First-principles data

formula  symmetry  system  functional  surface energy [J m⁻²]
TlMoO2(PO4)  Fddd  (010) slab, terminated by 2 O, with 4 O beneath  r²SCAN  0.38
BaMgSi (100)  P4/nmm  terminated by a half layer of BaMgSi, with BaMgSi beneath  r²SCAN  0.93
ThSiTe (116)  I4/mmm  Te-terminated, with Th beneath  r2SCAN+rVV10  0.94
CaGa (001)  Cmcm  CaGa-terminated, with CaGa beneath  r²SCAN  1.05
Ba6Mg7F26 (123)  Immm  F-terminated, with 2 F, F, 2 F, MgF5, Mg and Ba3Mg2F2 beneath  r²SCAN  0.60
Ti2Se3 (0001)  R-3  terminated by a half layer of Ti, with 3 Se beneath  r²SCAN  0.63
CaTiN2 (001)  Pmmn  Ca-terminated, with N beneath  r²SCAN  1.07
rock-salt LaP  Fm-3m  (110) surface, ending in LaP over LaP  r2SCAN+rVV10  1.46
M'-YTaO4 (10-1)  P2/c  O-terminated, with O and YTa beneath  r²SCAN  1.35
KCdZn2(BO3)2F (10-10)  P-31c  terminated by Zn2F (out of Zn2B2O2F), with 2 O, B2O2 (out of Zn2B2O2F) and 2 O beneath  r²SCAN  0.95
Cs2PaF7 (001)  C2/c  F-terminated, with F and Cs beneath  r²SCAN  0.20
ScCoGa2 (021)  Cmcm  Sc-terminated, with Ga beneath  r²SCAN  1.57
Ba2P2TeO9 (001)  P-1  O-terminated, with Ba beneath  r²SCAN  0.65
SrCaSe2 (10-14)  R-3m  SrCaSe2-terminated, with SrCaSe2 beneath  r2SCAN+rVV10  0.53
Zn3Al5 (100)  P4/mmm  terminated by a half layer of Zn2Al2, with ZnAl3 beneath  r²SCAN  0.98
NH4BPO4F (110)  P2_13  terminated by 2 H (out of 3 H), with a half layer of N2O2, H, H (out of 3 H) and H beneath  r²SCAN  0.48